{"formula": "near-interfacial (V_O + N) defect in the a-Al2O3/bixbyite In2O3(001) heterostructure", "case": "2.4 Å inside the bixbyite In2O3 layer, measured from interface 1", "xc": "HSE06 hybrid DFT", "remark": "one site in one model; this method missed its lab check", "+3/0 thermodynamic transition level with respect to the VBM of bixbyite In2O3 [eV]": 1.57, "0/-1 thermodynamic transition level with respect to the VBM of bixbyite In2O3 [eV]": 1.86}